Compound	Theory	Remark	Result
an adatom of P on free-standing monolayer 2H-MoS2	hybrid DFT (HSE06)	-	charge state with the lowest formation energy at midgap E<sub>F</sub> 0.00 e; highest stable charge state 1 e; lowest accessible stable charge state q -1 e
single W-for-Se substitution in a freestanding 2H-WSe<sub>2</sub> monolayer strained in plane to ε<sub>xx</sub> = ε<sub>yy</sub> = +4%	rev-vdW-DF2	-	charge state with the lowest formation energy at midgap E<sub>F</sub> 0.00 e
hafnium atom replacing tungsten in a free-standing 2H-WS<sub>2</sub> monolayer	hybrid DFT (HSE06)	-	charge state with the lowest formation energy at midgap E<sub>F</sub> -1 e; highest stable charge state 0.00 e; lowest accessible stable charge state q -2 e
extra Ni atom at an interstitial site inside free-standing monolayer GaSe	r2SCAN+rVV10	-	charge state with the lowest formation energy at midgap E<sub>F</sub> 0.00 e
hydrogen atom replacing selenium in a free-standing 2H-MoSe<sub>2</sub> monolayer	dielectric-dependent range-separated hybrid r2SCAN	-	charge state with the lowest formation energy at midgap E<sub>F</sub> 0.00 e; highest stable charge state 1 e; lowest accessible stable charge state q -1 e
interstitial Te inside the layer in free-standing monolayer 2H-MoTe2	hybrid DFT (HSE06)	-	charge state with the lowest formation energy at midgap E<sub>F</sub> 0.00 e; highest stable charge state 1 e; lowest accessible stable charge state q -1 e
Zn-for-Sn substitution in suspended single-layer SnSe with puckered (phosphorene-like) structure	dielectric-dependent range-separated hybrid r2SCAN	a charge is only barely stable	charge state with the lowest formation energy at midgap E<sub>F</sub> 0.00 e; highest stable charge state 2 e; lowest accessible stable charge state q -2 e
CH on Se's site in free-standing monolayer 1T-PtSe2	dielectric-dependent range-separated hybrid r2SCAN	-	charge state with the lowest formation energy at midgap E<sub>F</sub> -1 e; highest stable charge state 1 e; lowest accessible stable charge state q -1 e
S on Se's site in free-standing monolayer 1T-HfSe2	r2SCAN+rVV10	-	charge state with the lowest formation energy at midgap E<sub>F</sub> 0.00 e
Sn_P in free-standing monolayer phosphorene	rev-vdW-DF2	-	charge state with the lowest formation energy at midgap E<sub>F</sub> 0.00 e
bismuth atom replacing oxygen in a free-standing BiOCl monolayer	dielectric-dependent range-separated hybrid r2SCAN	a further charge may be stable	charge state with the lowest formation energy at midgap E<sub>F</sub> 1 e; highest stable charge state 1 e; lowest accessible stable charge state q -2 e
an adatom of Sc on free-standing monolayer h-BN	rev-vdW-DF2	-	charge state with the lowest formation energy at midgap E<sub>F</sub> 0.00 e
Sn-site Sb in free-standing 1T-SnSe<sub>2</sub> single layer	rev-vdW-DF2	-	charge state with the lowest formation energy at midgap E<sub>F</sub> 0.00 e
Se-site As in free-standing 1T-ZrSe<sub>2</sub> single layer	rev-vdW-DF2	-	charge state with the lowest formation energy at midgap E<sub>F</sub> -1 e
antimony adatom on free-standing single-layer 1T-PtS<sub>2</sub>	rev-vdW-DF2	-	charge state with the lowest formation energy at midgap E<sub>F</sub> 0.00 e
chlorine substituting for selenium in a free-standing 2H Janus MoSSe single layer	rev-vdW-DF2	a further charge may be stable	charge state with the lowest formation energy at midgap E<sub>F</sub> 1 e
Si vacancy in freestanding monolayer MoSi<sub>2</sub>N<sub>4</sub>	dielectric-dependent range-separated hybrid r2SCAN	a further charge may be stable	charge state with the lowest formation energy at midgap E<sub>F</sub> -1 e; highest stable charge state 0.00 e; lowest accessible stable charge state q -2 e